compound & space group & system & functional & electron work function [eV] \\
\hline
orthorhombic Fe5CoPt4 & Pmmm, no. 47 & (110) slab, 4.3 Å film & PBEsol+SOC & 4.9 \\
CsCl-type FeSi & - & (110) slab, 9.7 Å film & r2SCAN+rVV10 & 5.0 \\